Calculated properties

r2SCAN+rVV10 gives the BaRhAs$_2$ (001) surface (Cmcm) a work function of 3.40 eV.
r2SCAN+rVV10 predicts that the Nb$_{21}$S$_8$ (310) surface (I4/m) has a work function of 3.63 eV.
DFT (r2SCAN) gives the Y$_2$Nb$_2$C$_3$ (001) surface (C2/m) a work function of 3.70 eV.
DFT (r2SCAN) predicts that the Mg$_6$GaSn$_2$ (015) surface (Immm) has a work function of 3.94 eV.
DFT (r2SCAN) predicts that the La$_2$Zn$_{12}$Al$_5$ (10$\bar{1}$1) surface (R$\bar{3}$m) has a work function of 3.86 eV.
DFT (r2SCAN) predicts that the VFe$_3$Al$_2$ (11$\bar{2}$0) surface (P$\bar{3}$m1) has a work function of 4.69 eV.
DFT (r2SCAN) predicts that the NiIr$_8$ (301) surface (I4/mmm) (no spin) has a work function of 5.53 eV.
DFT (r2SCAN) gives the Fe$_2$CoB$_2$ (101) surface (Cmmm) a work function of 5.01 eV.
DFT (r2SCAN) predicts that the YHfAs$_2$ (10$\bar{1}$4) surface (R$\bar{3}$m) has a work function of 3.44 eV.
DFT (r2SCAN) gives the MgCu2-type SrAl$_2$ (100) surface a work function of 2.87 eV.
DFT (r2SCAN) predicts that the (100) surface of TiAl3-type Pd3In (I4/mmm) has a work function of 4.65 eV.
DFT (r2SCAN) predicts that the antiperovskite Co$_3$ZnN (111) surface has a work function of 5.24 eV.
r2SCAN+rVV10 gives the (111) surface of HfSiP (P4/nmm) a work function of 4.33 eV.
DFT (r2SCAN) predicts that the (10-1) surface of RbCdGe (P21/c) has a work function of 2.56 eV.
DFT (r2SCAN) gives the Mn$_4$N$_3$ (111) surface (P4/mmm) a work function of 3.76 eV.
DFT (r2SCAN) predicts that the (110) surface of MnPd3Ge2 (Pnma) has a work function of 4.45 eV.
DFT (r2SCAN) predicts that the SmMn$_2$Si$_2$ (103) surface (I4/mmm) has a work function of 3.82 eV.
DFT (r2SCAN) gives the (321) surface of Nb6OsPt (Pm-3) a work function of 3.88 eV.
DFT (r2SCAN) predicts that the (130) surface of Sr3Pd2P3 (Cmcm) has a work function of 3.12 eV.
DFT (r2SCAN) predicts that the Y$_2$AgCd (110) surface (P4/mmm) has a work function of 3.51 eV.
DFT (r2SCAN) gives the Pr$_2$Pt$_3$ (112) surface (Cmce) a work function of 3.58 eV.
DFT (r2SCAN) predicts that the CoSn$_2$ (010) surface (C2/m) has a work function of 4.41 eV.
DFT (r2SCAN) predicts that the Ca$_3$Ag$_2$Ga$_9$ (100) surface (Pmmn) has a work function of 3.97 eV.
DFT (r2SCAN) gives the Tm$_5$In$_3$ (10$\bar{1}$2) surface (P6$_3$/mcm) a work function of 3.74 eV.
DFT (r2SCAN) gives the layered perovskite Sr$_2$RuO$_4$ (100) surface a work function of 3.14 eV.
DFT (r2SCAN) predicts that the LiB$_6$ (111) surface (Pm$\bar{3}$m) has a work function of 5.60 eV.
r2SCAN+rVV10 predicts that the (001) surface of Sc6In3O2 (I4/mmm) has a work function of 3.80 eV.
DFT (r2SCAN) gives the (110) surface of Nd3B2N4 (Immm) a work function of 2.46 eV.
r2SCAN+rVV10 gives the FeB-type ZrGe (110) surface a work function of 3.71 eV.
DFT (r2SCAN) predicts that the Pd$_4$B (001) surface (C2/c) has a work function of 5.00 eV.
r2SCAN+rVV10 gives the (21-31) surface of Ce2FeRu3 (R-3m) a work function of 3.41 eV.
r2SCAN+rVV10 predicts that the A15 V$_3$Ir (211) surface has a work function of 4.39 eV.